Calculated properties

According to r2SCAN+U, Ag<sub>2</sub>MoO<sub>5</sub> (#15) has a mean atomic volume of 14 Å³ per atom. According to r2SCAN+U, CaV7O8 (Fm-3m) has a density of 5.19 g/cm^3 and a formation energy with respect to competing phases of 37 meV/atom. According to DFT-r2SCAN, Fe<sub>9</sub>GaGe<sub>2</sub> (#194) has an enthalpy of formation of -0.1 eV atom⁻¹. At the r2SCAN+rVV10 level, Rb<sub>2</sub>CoSe<sub>2</sub> (#72) shows a shear elastic modulus of 9 GPa and a Young's modulus (Y) of 24 GPa. At the r2SCAN+rVV10 level, PbTi<sub>2</sub>O<sub>6</sub> (#162) shows a density of 6.50 g/cm^3 and a cohesive energy of the solid of 5.92 eV atom⁻¹. At the DFT-r2SCAN level, Ba<sub>3</sub>Y<sub>2</sub>Ge<sub>3</sub>O<sub>12</sub> (#230) shows a density of 5.43 g/cm^3, a formation energy with respect to competing phases of 12 meV/atom and a cohesive energy of the solid of 5.84 eV atom⁻¹. According to DFT-r2SCAN, Zr<sub>2</sub>Be<sub>2</sub>I (#194) has a mean atomic volume of 18 Å³ per atom. According to G0W0@r2SCAN, Cd<sub>3</sub>Si<sub>2</sub>I<sub>6</sub>F<sub>8</sub> (#147) (start: r²SCAN) has a minimum direct G0W0 band gap (r2SCAN starting point) of 4.56 eV and a minimum direct gap minus fundamental gap from G0W0 on top of r2SCAN of 0.21 eV. According to r2SCAN+D4, Sb7Te (R3m) has a shear elastic modulus of 12 GPa and a Young's modulus (Y) of 34 GPa. According to DFT-r2SCAN, a (118)-oriented V<sub>5</sub>B<sub>6</sub> surface (#141) has a γ<sub>surf</sub> of 3.4 J m⁻². According to r2SCAN+rVV10, Cs<sub>14</sub>O<sub>3</sub>Te<sub>2</sub> (#166) has an enthalpy of formation of -1.0 eV atom⁻¹. At the DFT-r2SCAN level, EuAg15BeAl7B8O32 (P1) (remark: the magnetic order is undecided) shows a largest local moment of 6.48 Bohr magnetons, a J<sub>s</sub> of 0.11 T and an energy of the lowest non-ferromagnetic order relative to the ferromagnetic state of 0.0 meV per magnetic atom. According to HSE06+D3, Cs<sub>2</sub>LiGaAs<sub>2</sub> (#51) has an enthalpy of formation of -0.6 eV atom⁻¹. At the DFT-r2SCAN level, NaCaPd6 (P63/mmc) shows an enthalpy of formation of -0.2 eV atom⁻¹. At the DFT (LDA) level, TaW<sub>2</sub>Co<sub>2</sub>NiB<sub>3</sub> (#14) shows a shear elastic modulus of 205 GPa and a Young's modulus (Y) of 516 GPa. According to DFT (LDA), the (20-21) surface of Zr3N (P6322) has a γ<sub>surf</sub> of 2.2 J m⁻². According to r2SCAN+U, Mg7MnO8 (Fm-3m) has a calculated band-gap energy of 3.3 eV. According to r2SCAN+U, W9PoO30 (P-1) (element: O) has a formation energy of a surface O vacancy of -0.19 eV. According to DFT-r2SCAN, Ti<sub>2</sub>Pt<sub>2</sub>AlSb (#122) has a magnetic moment per atom of 0.0 μB per atom. At the DFT-r2SCAN level, CuHf<sub>2</sub>N<sub>3</sub> (#166) shows a density of 9.94 g/cm^3, a formation energy with respect to competing phases of 34 meV/atom and a cohesive energy of the solid of 6.59 eV atom⁻¹. According to DFT-r2SCAN, silver niobate (#148) has a K<sub>0</sub> of 108 GPa. According to DFT-r2SCAN, Ru2Nb3O10 (P42/mnm) (remark: the magnetic order is undecided) has a largest local moment of 0.31 Bohr magnetons, a J<sub>s</sub> of 0.07 T, an unsigned degree of spin polarisation at E<sub>F</sub> of 100 % and an energy of the lowest non-ferromagnetic order relative to the ferromagnetic state of 3.2 meV per magnetic atom. At the DFT-r2SCAN level, ErCo3B2 (erbium cobalt boride) (P6/mmm) shows an enthalpy of formation of -0.4 eV atom⁻¹. At the r2SCAN+rVV10 level, K<sub>2</sub>PbSnIBrCl<sub>4</sub> (#2) shows a density of 3.77 g/cm^3, a formation energy with respect to competing phases of 45 meV/atom and a cohesive energy of the solid of 3.19 eV atom⁻¹.